First-principles data

Compound & Symmetry & Method & Density of states within about 0.4 eV of the Fermi level [states/eV per atom] \\
\hline
CoNi$_{3}$Si$_{8}$ & P4/mmm & LDA (VWN) & 0.201 \\